First-principles data

Task: estimate the r²SCAN result for Ta at the (11-22)[1-100] symmetric tilt grain boundary in hcp Ru (substituting for Ru 2.3 Å from the boundary plane, one solute atom per 0.95 nm²) (remark: this method missed its lab check).
Answer: E_seg relative to a substitutional site in bulk Ru (negative if bound) -0.12 eV